We ran r2SCAN+U on Co3Fe8O16Zn (P1) (remark: without LO-TO splitting) and found that its top zone-centre optical mode is 692 cm^-1.